Crystal & Symmetry & Case & Functional & Remark & Highest Γ-point phonon frequency [1/cm] \\
\hline
AlGaInSb$_{3}$ & Cm & +3% uniaxial deformation along [001] & r²SCAN & without LO-TO splitting & 307 \\